DFT results

At the DFT (r2SCAN) level, cubic uranium platinum germanide UPt4Ge12 [Im-3] shows a plasma frequency of 3.30 eV, a rms Fermi velocity of 3.82 ×10⁵ m/s, a resistivity times mean free path of 20.1 ×10⁻¹⁶ Ω m² and a spin polarisation of current of -1 %.
According to DFT (r2SCAN), tetragonal intermetallic TiCoPt6 [P4/mmm] has a plasma frequency of 4.56 eV, a rms Fermi velocity of 4.10 ×10⁵ m/s, a resistivity times mean free path of 10.5 ×10⁻¹⁶ Ω m², a lowest plasma frequency of 4.50 eV, a highest plasma frequency of 4.60 eV and a resistivity times mean free path along best axis of 10.5 ×10⁻¹⁶ Ω m².
According to DFT (r2SCAN), tetragonal intermetallic CaLa2Au3 [P4/mmm] has a plasma frequency of 4.76 eV, a rms Fermi velocity of 5.78 ×10⁵ m/s, a resistivity times mean free path of 13.2 ×10⁻¹⁶ Ω m², a lowest plasma frequency of 4.02 eV, a highest plasma frequency of 5.09 eV and a resistivity times mean free path along best axis of 11.5 ×10⁻¹⁶ Ω m².
According to DFT (r2SCAN), monoclinic niobium arsenide Nb7As4 [C2/m] has a plasma frequency of 2.56 eV, a rms Fermi velocity of 2.79 ×10⁵ m/s, a resistivity times mean free path of 22.8 ×10⁻¹⁶ Ω m², a lowest plasma frequency of 2.22 eV, a highest plasma frequency of 3.01 eV and a resistivity times mean free path along best axis of 17.3 ×10⁻¹⁶ Ω m².
According to DFT (r2SCAN), monoclinic intermetallic Hf4TiIn [C2/m] has a plasma frequency of 2.83 eV, a rms Fermi velocity of 2.79 ×10⁵ m/s, a resistivity times mean free path of 18.5 ×10⁻¹⁶ Ω m², a lowest plasma frequency of 2.48 eV, a highest plasma frequency of 3.32 eV and a resistivity times mean free path along best axis of 14.1 ×10⁻¹⁶ Ω m².
At the DFT (r2SCAN) level, tetragonal intermetallic Ta4WMo5 [P4/mmm] shows a plasma frequency of 7.17 eV, a rms Fermi velocity of 8.35 ×10⁵ m/s, a resistivity times mean free path of 8.48 ×10⁻¹⁶ Ω m², a lowest plasma frequency of 6.64 eV, a highest plasma frequency of 7.41 eV and a resistivity times mean free path along best axis of 7.87 ×10⁻¹⁶ Ω m².
According to DFT (r2SCAN), cubic intermetallic ScZr7 [Fm-3m] has a plasma frequency of 5.24 eV, a rms Fermi velocity of 4.17 ×10⁵ m/s and a resistivity times mean free path of 7.88 ×10⁻¹⁶ Ω m².
At the DFT (r2SCAN) level, orthorhombic intermetallic Sr3Sn5 [Cmcm] shows a plasma frequency of 2.73 eV, a rms Fermi velocity of 4.69 ×10⁵ m/s, a resistivity times mean free path of 32.9 ×10⁻¹⁶ Ω m², a lowest plasma frequency of 2.29 eV, a highest plasma frequency of 2.97 eV and a resistivity times mean free path along best axis of 28.5 ×10⁻¹⁶ Ω m².
At the DFT (r2SCAN) level, monoclinic Sc3TeSe [P2_1/m] shows a plasma frequency of 1.46 eV, a rms Fermi velocity of 1.76 ×10⁵ m/s, a resistivity times mean free path of 43.8 ×10⁻¹⁶ Ω m², a lowest plasma frequency of 1.08 eV, a highest plasma frequency of 1.69 eV and a resistivity times mean free path along best axis of 33.8 ×10⁻¹⁶ Ω m².
At the DFT (r2SCAN) level, cubic intermetallic TiPtAuAl [F-43m] shows a plasma frequency of 4.60 eV, a rms Fermi velocity of 4.70 ×10⁵ m/s and a resistivity times mean free path of 11.4 ×10⁻¹⁶ Ω m².
At the DFT (r2SCAN) level, tetragonal intermetallic Mg2MnRh9 [P4/mmm] shows a plasma frequency of 4.98 eV, a rms Fermi velocity of 3.65 ×10⁵ m/s, a resistivity times mean free path of 8.33 ×10⁻¹⁶ Ω m², a lowest plasma frequency of 4.43 eV, a highest plasma frequency of 5.23 eV and a resistivity times mean free path along best axis of 7.56 ×10⁻¹⁶ Ω m².
At the DFT (r2SCAN) level, orthorhombic AgSnGe2Se4 [Fmm2] shows a plasma frequency of 3.06 eV, a rms Fermi velocity of 5.15 ×10⁵ m/s, a resistivity times mean free path of 28.5 ×10⁻¹⁶ Ω m², a lowest plasma frequency of 2.90 eV, a highest plasma frequency of 3.19 eV and a resistivity times mean free path along best axis of 25.6 ×10⁻¹⁶ Ω m².